Calculated properties

Task: estimate the optB88-vdW result for the (001) orthorhombic BiSrAs surface in Cmcm (d_slab = 8.7 Å) (remark: doubtful: the cells may differ in a second way, such as a distortion that only some of them made, so their differences needn't come from the stated change).
Answer: density of electronic states g(E) within roughly 0.2 eV on either side of the Fermi level 0.413 states/eV per atom

Task: estimate the DFT (LDA) result for the (010) monoclinic MoAs2 surface in C2/m (d_slab = 4.9 Å).
Answer: density of electronic states g(E) within roughly 0.2 eV on either side of the Fermi level 0.660 states/eV per atom

Q: What does vdW-DF-cx give for the (110) cubic CoMn2Sb surface in F-43m (d_slab = 6.3 Å) (remark: doubtful)?
A: The density of electronic states g(E) within roughly 0.2 eV on either side of the Fermi level is 1.158 states/eV per atom, the spin polarization P close to the Fermi level is -15.03 % and the maximum spin magnetic moment on a single atom is 3.171 Bohr magnetons.

Q: What does hybrid DFT (HSE06) give for TiMnSb in P4/nmm?
A: The density of electronic states g(E) within roughly 0.2 eV on either side of the Fermi level is 0.248 states/eV per atom.

Task: estimate the DFT (PBEsol) result for the (100) surface of Ba3Sr in C2/m (12.2 Å film).
Answer: density of electronic states g(E) within roughly 0.2 eV on either side of the Fermi level 1.646 states/eV per atom

Task: estimate the HISS+SOC result for the (11-20) trigonal AlLaSi2 surface in P-3m1 (d_slab = 10.4 Å).
Answer: density of electronic states g(E) within roughly 0.2 eV on either side of the Fermi level 0.260 states/eV per atom

Q: What does hybrid DFT (HSE06) give for the (010) monoclinic AgAu3Sr2 surface in Cm (d_slab = 4.7 Å)?
A: The density of electronic states g(E) within roughly 0.2 eV on either side of the Fermi level is 0.235 states/eV per atom.

Task: estimate the DFT (PBEsol) result for the (110) cubic NiMn2Cr surface in Fm-3m (d_slab = 4.0 Å) (remark: doubtful).
Answer: density of electronic states g(E) within roughly 0.2 eV on either side of the Fermi level 0.884 states/eV per atom, spin polarization P close to the Fermi level -22.87 % and maximum spin magnetic moment on a single atom 3.125 Bohr magnetons

Q: What does DFT (PBEsol) give for the (10-10) rhombohedral CoRu5 surface in R32 (d_slab = 5.3 Å) (remark: doubtful)?
A: The density of electronic states g(E) within roughly 0.2 eV on either side of the Fermi level is 1.507 states/eV per atom, the spin polarization P close to the Fermi level is -3.82 % and the maximum spin magnetic moment on a single atom is 1.539 Bohr magnetons.

Task: estimate the hybrid DFT (HSE06) result for a film with its surfaces parallel to the (001) planes of CuAg2Co2 (~11 Å thick, indexed on the ordered crystal's axes, outermost Ag replaced by Ru).
Answer: density of electronic states g(E) within roughly 0.2 eV on either side of the Fermi level 0.409 states/eV per atom, spin polarization P close to the Fermi level -39.80 % and maximum spin magnetic moment on a single atom 2.237 Bohr magnetons

Q: What does HSE12s give for the (10-10) surface of Ti6In2N in P-3m1 (15.3 Å film)?
A: The density of electronic states g(E) within roughly 0.2 eV on either side of the Fermi level is 0.842 states/eV per atom.

Q: What does DFT (PBEsol) give for a (100) film of La2Rh2Bi (about 8 Å thick (on the ordered crystal's own axes), with Ce for the outermost La) (remark: doubtful)?
A: The density of electronic states g(E) within roughly 0.2 eV on either side of the Fermi level is 1.868 states/eV per atom.

Q: What does r2SCAN+rVV10 give for the (100) tetragonal Al3Mn surface in P4_2/mnm (d_slab = 12.4 Å)?
A: The density of electronic states g(E) within roughly 0.2 eV on either side of the Fermi level is 0.308 states/eV per atom, the spin polarization P close to the Fermi level is 34.42 % and the maximum spin magnetic moment on a single atom is 4.048 Bohr magnetons.

Task: estimate the hybrid DFT (HSE06) result for Sr3Au4Cu2 in C2/m.
Answer: density of electronic states g(E) within roughly 0.2 eV on either side of the Fermi level 0.322 states/eV per atom

Task: estimate the BLYP result for tetragonal Zn2Ag4Ca in I4/mmm.
Answer: density of electronic states g(E) within roughly 0.2 eV on either side of the Fermi level 0.340 states/eV per atom

Q: What does DFT (r2SCAN) give for the (110) orthorhombic AlAg2Sc2 surface in Cmmm (d_slab = 12.6 Å)?
A: The density of electronic states g(E) within roughly 0.2 eV on either side of the Fermi level is 0.848 states/eV per atom.